Calculated properties

We ran r2SCAN+rVV10 on monoclinic yttrium scandium sulfide Y3ScS6 (space group P21/m) and found that its enthalpy of formation is -2.35 eV/atom.

In the lab, Mg3As2 (phase not stated) shows a formation enthalpy of -371.5 kJ/mol (298 K). When beta-Mg3As2 (space group P-3m1) is calculated with r²SCAN, the enthalpy of formation is -0.77 eV/atom.

We ran r2SCAN+rVV10 on monoclinic Mo12 O47 Te1 Zr6 (space group Cm) and found that its enthalpy of formation is -2.47 eV/atom.

We ran r²SCAN on trigonal PbTa2O6 (lead metatantalate) (space group P-31m) and found that its enthalpy of formation is -2.74 eV/atom.

When orthorhombic Al7 As5 Se3 (space group Pmc21) is calculated with r2SCAN+rVV10, the enthalpy of formation is -0.73 eV/atom.

We ran LDA on rhombohedral B1 Ni4 P7 (space group R3) and found that its enthalpy of formation is -0.31 eV/atom.

We ran r2SCAN+rVV10 on trigonal ytterbium mercury tin phosphide YbHgSn2P2 (space group P-3m1) and found that its enthalpy of formation is -0.50 eV/atom.

When rhombohedral C2 Hf6 N5 (space group R-3m) is calculated with r²SCAN, the enthalpy of formation is -1.47 eV/atom.

When rhombohedral bismuth telluride BiTe2 (space group R-3m) is calculated with rev-vdW-DF2, the enthalpy of formation is -0.05 eV/atom.

We ran r2SCAN+rVV10 on tetragonal Ge1 S4 Th1 (space group I41/a) and found that its enthalpy of formation is -1.27 eV/atom.

When M'-type gadolinium tantalate is calculated with r²SCAN, the enthalpy of formation is -3.52 eV/atom.

When trigonal Hf-Ga-Sn compound Hf10Ga4Sn3 (space group P31m) (no spin) is calculated with r²SCAN, the enthalpy of formation is -0.46 eV/atom.

When orthorhombic O24 Sr8 Ti7 (space group Cmce) is calculated with r2SCAN+U, the enthalpy of formation is -3.22 eV/atom.

When orthorhombic thorium osmium silicide Th3Os4Si4 (space group Immm) is calculated with r²SCAN, the enthalpy of formation is -0.73 eV/atom.

When monoclinic cesium iridium oxide Cs2Ir5O10 (space group C2/m) is calculated with r²SCAN, the enthalpy of formation is -1.00 eV/atom.

We ran r²SCAN on rhombohedral Cd8 O1 Te31 Zn24 (space group R3m) and found that its enthalpy of formation is -0.56 eV/atom.

When rhombohedral aluminum vanadium telluride Al2VTe4 (space group R-3m) is calculated with r2SCAN+rVV10, the enthalpy of formation is -0.56 eV/atom.

When monoclinic vanadium fluoride V3F14 (space group P21/c) is calculated with r2SCAN+rVV10, the enthalpy of formation is -3.00 eV/atom.

We ran r²SCAN on cubic barium scandium tungsten oxide Ba3Sc2W2O12 (space group Pn-3m) and found that its enthalpy of formation is -3.13 eV/atom.

When monoclinic Li2Mg(CO3)2·2H2O (space group P21/c) is calculated with r2SCAN+rVV10, the enthalpy of formation is -1.73 eV/atom.

We ran r²SCAN on triclinic sodium molybdenum selenide Na2Mo3Se4 (space group P-1) and found that its enthalpy of formation is -0.86 eV/atom.

When orthorhombic Cs1 Ga1 Hf1 Si9 Te2 Ti4 Zr1 (space group Pmmm) is calculated with r2SCAN+rVV10, the enthalpy of formation is -0.69 eV/atom.

We ran r2SCAN+U on trigonal tungsten molybdenum oxide WMoO6 (space group P3) and found that its enthalpy of formation is -2.04 eV/atom.

We ran r²SCAN on YCuMg3S5 (space group C2/m) and found that its enthalpy of formation is -1.60 eV/atom.